Compound; Symmetry; Method; Average volume per atom [Å3/atom]
cubic Ba₆Ge₂₅; P4₁32, #213; r²SCAN; 25.3